Computed values

Calculations on a neutral vacancy on the Au sublattice (V_{Au}) (next to 8 Au and 4 Zn) in Au₅Ag₄Zn₄ (P1̄) (26-site supercell) with r²SCAN yield a near-Fermi-level density of states (DOS, window half-width ≈ 0.4 eV) of 0.299 states/eV per atom.

Calculations on a Re dopant on a Ge site (Re_{Ge}) in Zr₃GeO₈ (I4̄2m) (1 out of 4) with r²SCAN (remark: doubtful: differences from other cells or methods may come from unequal k-meshes, smearings or other settings) yield a largest atomic spin magnetic moment of 0.528 Bohr magnetons.

With PBEsol, we obtain for stannite Cu₂CdSiTe₄ a mean atomic volume of 27 Å³ per atom.

With PET-OMat-S (machine-learned potential), we obtain for a S dopant on a Sb site (S_{Sb}) (next to 4 Ga) in Ga₃Al₂P₃Sb₂ (R3m) (1 out of 8) a substitution energy E_sub of -0.8 eV.

Calculations on U₂CrN₃(0 1 0) (Immm) (thickness t = 5.5 Å) with PBEsol (remark: doubtful) yield a WF of 2.7 eV.

Calculations on Y2PtAg (P4/mmm) with PET-OMAD-S (machine-learned potential) yield a polycrystalline shear modulus in the Voigt-Reuss-Hill approximation of 33.61 GPa, a Young's modulus (Voigt–Reuss–Hill average) of 89.37 GPa, a C11 of 128.1 GPa, a C12 of 72.05 GPa, a C13 of 67.82 GPa and a C33 of 116.3 GPa.

With HSE06, we obtain for the (010) surface of Y3Si (Pnma) (9.0 Å film) (remark: doubtful: it includes the strain energy of another functional's geometry) a surface energy σ of 1.1 J/m².

With r²SCAN, we obtain for a neutral vacancy on the Pt sublattice (V_{Pt}) (7-fold site) in La₃Pt₇Ag₂ (C2/m) (36-site supercell) a mean outward relaxation of the nearest neighbours around the defect of -0.040 Å and a largest displacement of a host atom of 0.325 Å.

With mBEEF, we obtain for KLiBr₂(0 1 0) (Cmcm) (thickness t = 21.7 Å) (remark: doubtful: it includes the strain energy of another functional's geometry) a surface energy σ of 0.3 J/m².

With PBEsol+SOC, we obtain for Pd substituting for Ni (site 3 of 5) in Fe4Co3Ni9 (P-4m2) (11.1% Pd) a near-Fermi-level density of states (DOS, window half-width ≈ 0.4 eV) of 0.847 states/eV per atom, a M_tot per cell of 21.28 Bohr magnetons, a largest atomic spin magnetic moment of 2.918 Bohr magnetons and a maximum on-site orbital magnetic moment (absolute value) of 0.072 Bohr magnetons.

With PBEsol, we obtain for Y₂PtCu₄Ga₃ (P4̄m2) a near-Fermi-level density of states (DOS, window half-width ≈ 0.4 eV) of 0.521 states/eV per atom.

With HSE06, we obtain for a neutral vacancy on the Ir sublattice (V_{Ir}) (site 4 of 4) in W₂Ir₉Pt (P4/mmm) (48-site supercell) a near-Fermi-level density of states (DOS, window half-width ≈ 0.4 eV) of 0.464 states/eV per atom.

Calculations on V₅SeS₃ (Cm) with MACE-MPA-0 (machine-learned potential) yield an E_form of -0.8 eV per atom.

With PBEsol, we obtain for CrN₂(112̄0) (P6̄m2) (thickness t = 8.0 Å) a largest atomic spin magnetic moment of 1.786 Bohr magnetons.

With PBEsol, we obtain for Y₂ScZr₃N₆(0 1 0) (C2/m) (thickness t = 4.9 Å) a near-Fermi-level density of states (DOS, window half-width ≈ 0.2 eV) of 0.521 states/eV per atom.

Calculations on Mg₂AsP₇ (P1) with PBEsol (remark: doubtful: the gap is so narrow that the bands may be inverted) yield a hole eff. mass (directional harmonic avg.) of 0.312 m_e.

Calculations on Cu₂SnP₂(112̄0) (P3̄m1) (thickness t = 3.8 Å) with r²SCAN yield an average distance from each atom to its closest neighbor of 2.308 Å, a height difference between the highest and lowest nuclei in the film of 2.002 Å and a separation of the closest pair of atoms of 2.232 Å.

With PET-MAD-S 1.6 (machine-learned potential), we obtain for a neutral vacancy on the S sublattice (V_{S}) (site 4 of 6) in Sn₂S₃Te (P3m1) (48-atom cell, chemical potentials of the pure elements) (remark: doubtful: it includes the strain energy of another functional's geometry) a formation enthalpy of 1.9 eV.

With HSE06+D3(BJ), we obtain for UO2Br (Cmcm) a largest atomic spin magnetic moment of 0.867 Bohr magnetons.

With r²SCAN, we obtain for a Sn dopant on an Al site (Sn_{Al}) in SrTiPt₂Al (I4̄m2) (1 out of 5) a cell length a of 4.222 Å, a lattice parameter c of 11.50 Å, an average distance from the dopant site to its 4 nearest neighbors of 2.711 Å and an atomic volume change ΔΩ/Ω_0 of 1.253 %.

Calculations on BaPd₂Ga (Pmmn) with r2SCAN+SOC yield a calculated band gap of 0.0 eV.

Calculations on Ga₂Al₅N₇ (C2/m) with PBEsol yield a polycrystalline shear modulus in the Voigt-Reuss-Hill approximation of 199.9 GPa, a Young's modulus (Voigt–Reuss–Hill average) of 475.5 GPa, a Voigt-Reuss-Hill Poisson ratio ν_VRH of 0.189, an aggregate compressional wave velocity V_P of 10.08 km/s and a polycrystalline shear wave velocity of 6.242 km/s.

With r²SCAN, we obtain for PtAg₅(1 1 0) (P4/mmm) (thickness t = 6.0 Å) an average distance from each atom to its closest neighbor of 2.809 Å, a height difference between the highest and lowest nuclei in the film of 4.128 Å and a separation of the closest pair of atoms of 2.702 Å.

With optB88-vdW, we obtain for Co₂PtNi₂Al₅(1 1 0) (P4/mmm) (thickness t = 8.0 Å) a calculated band gap of 0.0 eV.

Calculations on Pd8InAl2 (C2/m) with PBEsol yield a bulk elastic modulus of 174 GPa.

With PET-OMAD-S (machine-learned potential), we obtain for CaHf₄Zn₅ (P4/mmm) a mean atomic volume of 18 Å³ per atom.

Calculations on a Cs dopant on a Ba site (Cs_{Ba}) in Li₂BaCaP₂ (P3̄m1) (1 out of 4) with r²SCAN yield a substitution energy E_sub of 2.7 eV.

Calculations on a neutral vacancy on the S sublattice (V_{S}) (site 2 of 6) in Zn₇S₆Se (R3m) (42-atom cell, chemical potentials of the pure elements) with SevenNet-l3i5 (machine-learned potential) yield a formation enthalpy of 3.9 eV.

With LDA, we obtain for BaAuGe₂(0 0 1) (Cmcm) (thickness t = 11.2 Å) a WF of 3.3 eV.

Calculations on an I dopant on a Cl site (I_{Cl}) (10-fold site) in BaSrCl₄ (R3̄m) (1 out of 16) with PBEsol+D3(BJ) yield a substitution energy E_sub of 1.2 eV.

Calculations on a neutral Cu interstitial in Ta4CuTe4Se4 (I-4m2) (26-atom cell, from the pure elements) with PBEsol yield a formation enthalpy of 0.3 eV.

With HSE06, we obtain for La₅NiTe₂(0 1 0) (Pbam) (thickness t = 12.5 Å) a WF of 2.8 eV.